DFT results

CrAu₄ in C2/m by DFT-PBEsol -> volume 16 Å³ per atom
CrHfAs₂ in P3̄m1, (0001) biaxial strain, ε∥ = +2%, ε⊥ = 0 by N12 -> density of electronic states g(E) within roughly 0.4 eV on either side of the Fermi level 0.539 states/eV per atom, maximum local spin moment 2.348 Bohr magnetons, elastic strain energy 10.72 meV/atom, average in-plane normal stress (+ tensile, − compressive) 5.056 GPa
titanium(II) oxide in P6̄m2 by DFT-r2SCAN -> softest optical mode frequency at q = 0 (negative if unstable) 457.0 1/cm
Mg₃TiRh₄ in R3̄m by DFT-HSE06 -> density of electronic states g(E) within roughly 0.2 eV on either side of the Fermi level 0.341 states/eV per atom
Ga5NP3As in Imm2 by DFT-HSE06 -> CBM effective mass 0.14 mₑ
bismuth oxytelluride in I4/mmm, -1.6% (110) biaxial strain by DFT-r2SCAN -> volume 20 Å³ per atom
CaPd3Au2 in P6/mmm by DFT-HSE06 -> density of electronic states g(E) within roughly 0.2 eV on either side of the Fermi level 0.312 states/eV per atom
Cr₄IrRh₃ in I4/mmm by DFT-HSE06 -> compression modulus 311 GPa
Al₄PAs₂Sb in R3m by mTASK -> hole effective mass (harmonic mean over directions) 0.298 mₑ
Zn₃WN₄ in I4̄2m by DFT (LDA) -> volume 12 Å³ per atom
ScInBiO₂ in I4mm, (001) biaxial strain, ε∥ = +2.4%, ε⊥ = 0 by MACE-MPA-0 (machine-learned potential) (remark: without LO-TO splitting) -> highest phonon wavenumber at q = 0 (without LO–TO splitting) 494 1/cm
bcc vanadium metal, initialized in the R3̄m phase by PBEsol+DMFT -> max. long-lived d moment (PM state) 0.340 Bohr magnetons, max. d-shell μ_inst 1.932 Bohr magnetons, mass enhancement m*/m 1.356